First-principles data

formula  case  theory  remark  d_min(Mo–X), X = any neighbouring atom [Å]
interstitial Mo in amorphous Ge2As3Se5  charge +2, mean over cells' lowest sites  r2SCAN  this method missed its lab check; a learned potential made the glass; the guest binds to a flaw of the glass in some cells  2.50